DFT results

Crystal; Symmetry; System; Theory; Result
CaPbCl2I2; P-1, No. 2; -; r²SCAN+rVV10; lowest q = 0 optical phonon frequency ν_opt (minus sign if imaginary) 27.66 cm^-1
Sn4S7O; P1, No. 1; -; r2SCAN; compression modulus 15 GPa
SnCGeSi5; Pmm2, No. 25; +6.75% shear strain between [001] and [010]; r²SCAN+D3(BJ); DOS within ~0.2 eV of EF 0.068 states/eV per atom
MgCd4S2Se3; R3m; -; vdW-DF3-opt1; volume per atom 26.6 Å³ per atom
GeSi10C; P3m1; -; LDA; lowest q = 0 optical phonon frequency ν_opt (minus sign if imaginary) 67.24 cm^-1
LaRuCoAs2; I-4m2; -; r2SCAN; ΔEf -0.78 eV atom⁻¹
Mg2SnGeN4; I-4; -; PET-MAD-S 1.6 (machine-learned potential); volume per atom 12.9 Å³ per atom
Zr2TiNiSi4; Pm; -; PBEsol; compression modulus 144 GPa